Computed values

formula	space group	case	functional	remark	E$_{vac}$ − E$_{CBM}$ [eV]
ScMoO$_4$F	C2/m	(110) surface plane, 10.5 Å thick layer	r2SCAN+D3(BJ)	-	4.98
RaSb$_2$O$_6$	P$\bar{3}$1m	(11$\bar{2}$0) surface plane, 8.0 Å thick layer	HSE06 hybrid DFT	-	4.02
FeF$_2$	-	(001) surface slab, ca. 10 Å thick, outermost fluorine exchanged for bromine	DFT-LDA	-	5.60
ordered GaAs$_{0.6}$Sb$_{0.4}$	I$\bar{4}$m2	(100) surface plane, 6.2 Å thick layer	DFT (PBEsol)	-	4.63
Na$_2$TlPO$_4$	I$\bar{4}$2m	(100) surface plane, 14.1 Å thick layer	PBEsol+D3(BJ)	-	3.13
K2Ni3S4	Fddd	(010) surface, 5.0 Å film	HSE06 hybrid DFT	-	2.92
AgSbS	Pnma	(100) surface, 6.2 Å film	DFT-LDA	-	4.53
SrS$_3$	Aea2	(010) surface plane, 16.1 Å thick layer	v2-sregTM	-	3.63
Ca$_2$MnI$_6$	-	two-dimensional (2D) nanosheet	DFT (PBEsol)	-	3.98
Ag$_2$GeS$_3$	Cc	(010) surface plane, 6.0 Å thick layer	r2SCAN+D3(BJ)-ATM	-	4.57
CaMgS$_2$	Cmcm	(001) surface plane, 8.2 Å thick layer	r2SCAN meta-GGA	-	1.62
ordered MoS$_{0.5}$Te$_{1.5}$	Pmn2$_1$	two-dimensional (2D) nanosheet, 1L	HSE06 hybrid DFT	doubtful	3.53
Ba2ZnBi2	Cmc21	(100) surface, 4.9 Å film	EV93	-	1.68
YGaF$_6$	Fm$\bar{3}$m	(001) surface plane, 4.1 Å thick layer	HSE06 hybrid DFT	-	3.35
In3GaTe2Se2	Pm	sheet, 2 layers	rVV10	-	4.87
CaS$_2$O$_6$	-	scandium-for-calcium substitution in a sheet, sublattice concentration 1/4	HISS	-	1.77